ErRuSn (Pnma) | DFT-PBE | atomic volume 21.0 A^3/atom
Na₂O₄Zn₃ (C2/m) | DFT (r2SCAN) | E_f -1.59 eV per atom
GdRhC2 (Amm2) | DFT (r2SCAN) | E_f -0.40 eV per atom
zinc-blende MgSe | DD-r2SCANH with spin-orbit coupling | DD-r²SCANH direct–fundamental gap difference E_g,dir − E_g 0.00 eV